formula  symmetry  functional  result
Y6PtZn5  Cmmm  DFT (r2SCAN)  states at the Fermi level 0.69 per eV per atom
AgAuZn  Imm2  DFT (r2SCAN)  interband ε2 (3 eV) 5.7; interband ε2 (5 eV) 3.6
Rb4Ac3PuS8  R-3m  r²SCAN+rVV10 shifted to the HSE06 gap  refractive index at 589 nm (across c) 2.08; refractive index at 589 nm (along c) 1.97
Co2Ir  C2/m  DFT (r2SCAN)  states at the Fermi level per eV per atom of its element (Co 3d) 0.79; states at the Fermi level per eV per atom of its element (Ir 5d) 0.66